1. monoclinic (P21/c) Hf0.5Zr0.5O2 with La on 6.25% of the cation sites and compensating vacancies on 1.56% of the O sites, clamped to the polar phase's (111) plane at +1% biaxial strain, in its own lowest orientation, one quasi-random Hf15Zr15La2O63 cell: r2SCAN+rVV10 effective coordination number of O 3.3, mean bond length of O 2.129 Å
2. reaction TiCpCl2* → TiCpCl* + Cl* on Al-terminated Al3Ti(110): r2SCAN+rVV10//rev-vdW-DF2 (remark: the same calculation in rev-vdW-DF2 missed its lab check; may include the slab's own magnetism; the top lies below the separated reactants or products) activation barrier from the adsorbed reactant 0.32 eV
3. fluorinated monoclinic ZrO2(-111), with 18.0 F per nm², etch step HCl(g) → Cl (on 1 Zr) + H (on 1 O) (HCl splitting its H-Cl bond, starting over Zr and O), 1.33 nm² slab model: r2SCAN+rVV10 (remark: not checked against measurements; a higher saddle may lie on the way; the saddle covers only a later part of the step; the surface is metastable, as it has a lower form) activation barrier (from the adsorbed state) 0.95 eV, transition-state energy (relative to the separated reactants) 0.57 eV, overall barrier (largest rise from any state to a later one) 0.95 eV
4. Rh (space group Fm-3m), interstitial F at the 1/2⟨110⟩ 60° dislocation, Burgers vector 1/2⟨110⟩, line along ⟨110⟩, glide plane (111), one defect per 8.0 Å of line: DFT-PBEsol distance from F to its nearest atom (at the core) 1.99 Å, Löwdin charge of F (at the core) -0.46 e, distance of its best site from the core's centre 4.1 Å, excess Voronoi volume of its best site in the clean core 5.1 %